{"compound": "hexagonal Ge2Sb2Te5", "system": "uniaxial [1-100] strain of -0.5%", "experiment": "unstrained Ge2Sb2Te5 (hexagonal, P-3m1): optical gap = 0.5 eV", "method": "rev-vdW-DF2", "computed band-gap energy [eV]": 0.23}
{"compound": "ordered Ga0.125Al0.875P", "space_group": "No. 160", "system": "biaxially strained by +2% in the (11-20) plane", "method": "DFT (PBEsol)", "directionally averaged hole effective mass (harmonic mean) [mₑ]": 0.352, "strain energy [meV per atom]": 8.758, "mean in-plane stress (negative in compression) [GPa]": 3.419}
{"compound": "Hg2Zn3SeTe4", "space_group": "Imm2", "system": "-1.5% biaxial strain in the (001) plane", "method": "DFT-LDA", "mean in-plane stress (negative in compression) [GPa]": -0.911}
{"compound": "Zn2AsI", "space_group": "R3m", "method": "DFT-LDA", "computed minimum direct band gap [eV]": 0.311}
{"compound": "Ti2ZrPb3Se9", "space_group": "No. 164", "method": "DFT (PBE)", "formation enthalpy [eV/atom]": -0.67}
{"compound": "PbCsBr2I", "space_group": "No. 38", "system": "uniaxial [100] strain of +3%", "method": "PET-OMAD-S+D3(BJ) (machine-learned potential)", "atomic volume [Å3/atom]": 42.5}
{"compound": "MnSe", "space_group": "P63/mmc", "system": "at 8 GPa", "method": "revPBE", "remark": "not the ground state; doubtful; without LO-TO splitting", "top zone-centre optical mode [1/cm]": 237}
{"compound": "ordered W0.5Mo0.5S2", "space_group": "No. 187", "system": "uniaxial [11-20] strain of -2.4%", "method": "GFN1-xTB (tight binding)", "atomic volume [Å3/atom]": 17.0}
{"compound": "Mg2PbI6", "space_group": "No. 160", "system": "uniaxial [0001] strain of -1.6%", "method": "DFT-LDA", "directionally averaged hole effective mass (harmonic mean) [mₑ]": 1.200}
{"compound": "NbP", "space_group": "No. 109", "method": "DFT (PBEsol)", "lowest optical phonon frequency at Γ (imaginary shown as negative) [1/cm]": 187.8}
{"compound": "ReMoS3Se", "space_group": "No. 156", "system": "biaxially strained by +3% in the (0001) plane", "method": "DFT-LDA", "density of states within about 0.2 eV of the Fermi energy [states/eV per atom]": 0.547}
{"compound": "Y2Sc3N5", "space_group": "Immm", "method": "DFT (PBE)", "atomic volume [Å3/atom]": 12.9}